Zn substituting for In (11-fold site) in Cu2In3 (space group P-3m1) (1 in 18) was studied in r²SCAN, where its density of states within about 0.4 eV of the Fermi level equals 0.327 states/eV per atom.

Within MACE-MPA-0 (machine-learned potential), a Zr substitutional on vanadium (Zr(V)) (12-fold site) in V3Mo3B4 (space group C2) (site fraction 1/9) is found to have a substitution energy of 1.38 eV.

Within r²SCAN, Ba2Ga3Al4Ge (space group P-4m2) is found to have a lattice constant a of 4.597 Å and a lattice constant c of 10.77 Å.

Within HSE, a neutral Sc-on-Y antisite (site 2 of 3) in Y3Sc2GaN6 (space group Cm) (36-atom cell, from the pure elements) (remark: doubtful: it includes the strain energy of another functional's geometry) is found to have a formation energy of -0.23 eV.